According to r2SCAN+U+rVV10, rhombohedral Ni3Ca2O8 (R-3m) has an energy of formation of -1.55 eV/atom.

According to PBEsol, the triclinic Ga3Ba8 (100) surface (P-1) has a surface energy of 0.42 J/m2.

According to G0W0 from r2SCAN (with r2SCAN's spin-orbit coupling added), monoclinic Ga4Zn2Se5S3 (P21) has a computed least direct gap by G0W0 with spin-orbit coupling of 2.70 eV and a computed excess of the least direct gap over the band gap by G0W0 with spin-orbit coupling of 0.00 eV.

According to r²SCAN, NbAl (P4/mmm) has an energy of formation of -0.35 eV/atom.

At the r2SCAN+rVV10 level, ZrCl (R-3m) shows a net moment of 0.00 μB/atom.

According to r2SCAN+rVV10, monoclinic SnHfSe4 (P2/m) has a density of 6.53 g/cm³, a cohesive energy of 4.43 eV/atom and a states at Fermi level of 0.12 per eV per atom.

At the a search for hops corrected in HSE06 (with a learned potential, which alone relaxed some or all structures) level, orthorhombic MnYKO4 (Pbcm) (ion: K, by: vacancy, directions: 1) shows a migration barrier for K by vacancies along the easiest path, by HSE06 of 0.94 eV.

At the r2SCAN+rVV10 level, monoclinic Zr2Sc14Mg7Te28Se4 (Cm) (no spin) shows a density of 4.80 g/cm³ and a cohesive energy of 4.30 eV/atom.

At the r2SCAN+rVV10 level, orthorhombic MgCs2S2 (Ibam) shows an energy of formation of -1.55 eV/atom.

According to r2SCAN+rVV10, with faces that a learned potential relaxed and DFT didn't, tetragonal Zn5K2Te6 (P-4m2) has a formation energy of a 5 nm particle, from slabs that a learned potential relaxed and DFT didn't of -0.581 eV per atom.

According to r²SCAN, the (10-17) surface of Ti2TcFe (R-3m) has a work function of 3.60 eV.

According to r2SCAN+rVV10, Nd2SeS2 (Pnma) has a volume of 24.5 Å³/atom.